Simulation summary

formula; system; method; mean distance from O to 2 C neighbours (for the defect's O) [Å]; mean distance from N to 3 C neighbours (for the defect's N) [Å]; net spin moment [μB]
cubic diamond (carbon); nitrogen–oxygen defect pair (N_C–O_C), charge state 0, Cs symmetry; DFT (r2SCAN); 1.402; 1.449; 1